Calculated properties

crystal & symmetry & system & method & remark & mean electron mass [electron masses] \\
\hline
rhombohedral GeTe & - & - & DFT (PBE) & - & 0.11 \\
cubic Rb$_{4}$BrF$_{3}$ & #221 & - & DFT (PBE) & - & 0.48 \\
tetragonal InAl$_{2}$P$_{2}$As & #119 & - & revPBE & doubtful & 0.34 \\
tetragonal GaAl$_{2}$P$_{2}$Sb & #119 & - & WC & - & 0.35 \\
NaLi3O2 & Pn-3m & - & DFT (PBEsol) & - & 0.54 \\
cubic BAs & #216 & at a pressure of 7.5 GPa & GLLB-SC & - & 0.29 \\
rhombohedral NaTaN$_{2}$ & #166 & - & DFT (PBE) & - & 0.63 \\
cubic Li$_{3}$Bi & #225 & - & DFT (PBE) & - & 0.34 \\